Computed values

* Ag2SSeTe2Y2 in Cm, no. 8: hybrid DFT (HSE06) energy of mixing from YAgSeTe and YAgSTe in the R-3m structure 9.367 meV/atom